We ran dielectric-dependent range-separated hybrid r²SCAN on Al_S defect in a free-standing 1T-HfS2 monolayer (remark: a further charge may be stable) and found that its stable charge state at midgap Fermi level is 2 e, its largest stable q (signed) is 2 e and its lowest accessible stable charge state q is -1 e.
We ran HSE06 on an interstitial P atom (P_{i}) in GeSi3 in P-4m2 (chemically ordered alloy, elemental reservoirs (Δμ_i = 0 for all species)) (remark: a lower state may be missing; not checked against measurements) and found that its most stable charge state with the Fermi level at midgap is 1 e.
We ran dielectric-dependent range-separated hybrid r²SCAN on an adatom of Al on free-standing monolayer antimonene (buckled honeycomb) and found that its stable charge state at midgap Fermi level is 0.00 e, its largest stable q (signed) is 1 e and its lowest accessible stable charge state q is -1 e.
We ran HSE06 on Ni at the P site of monolayer black phosphorus (free-standing) and found that its stable charge state at midgap Fermi level is 0.00 e, its largest stable q (signed) is 0.00 e and its lowest accessible stable charge state q is -1 e.
When interstitial Mo inside the layer in free-standing monolayer 2H-WS2 is calculated with dielectric-dependent range-separated hybrid r²SCAN, the stable charge state at midgap Fermi level is 0.00 e, the largest stable q (signed) is 1 e and the lowest accessible stable charge state q is -1 e.
We ran r²SCAN+rVV10 on W on Mo's site beside an adatom of H in free-standing monolayer 2H-MoTe2 and found that its stable charge state at midgap Fermi level is 1 e.
We ran dielectric-dependent range-separated hybrid r²SCAN on Ca on W's site in free-standing monolayer 2H-WSe2 and found that its stable charge state at midgap Fermi level is -1 e, its largest stable q (signed) is 1 e and its lowest accessible stable charge state q is -2 e.
When the adjacent Fe_Mo–O_S complex in free-standing monolayer 2H-MoS2 is calculated with dielectric-dependent range-separated hybrid r²SCAN (remark: a charge is only barely stable), the stable charge state at midgap Fermi level is 0.00 e, the largest stable q (signed) is 1 e and the lowest accessible stable charge state q is -2 e.